Simulation summary

Formula  Symmetry  Theory  Mean electron mass [m_e]
rhombohedral Y$_{2}$Te$_{3}$  R$\bar{3}$  r2SCAN+rVV10  0.87